Relaxed structures from a DFT study of the gas-phase protolysis Ti(CH3)2Cp2 + HCOOH → Ti(HCOO)(CH3)Cp2 + CH4

They can include metastable forms and fragments. Learned potentials proposed many of the starting structures.

A free molecule (12 C, 14 H, 2 O and 1 Ti atoms, singlet), relaxed in ωB97X-D3(BJ):
29
pbc="F F F"
Ti 0.098 0.059 -0.108
C 1.415 0.432 -1.754
H 1.668 -0.45 -2.365
H 0.965 1.191 -2.411
H 2.346 0.849 -1.34
C -1.265 -0.409 -1.99
H -0.809 -0.713 -2.93
C -1.661 -1.265 -0.941
H -1.579 -2.351 -0.936
C -2.184 -0.46 0.11
H -2.572 -0.806 1.066
C -2.137 0.887 -0.312
H -2.43 1.742 0.295
C -1.553 0.925 -1.594
H -1.319 1.824 -2.161
C 0.949 -2.088 0.376
H 0.774 -2.917 -0.309
C 2.06 -1.21 0.345
H 2.881 -1.247 -0.367
C 1.905 -0.276 1.39
H 2.558 0.573 1.589
C 0.709 -0.584 2.088
H 0.276 -0.013 2.909
C 0.13 -1.713 1.472
H -0.796 -2.198 1.773
O -0.922 2.186 2.399
C -0.126 2.566 1.56
H 0.304 3.593 1.593
O 0.314 1.874 0.552
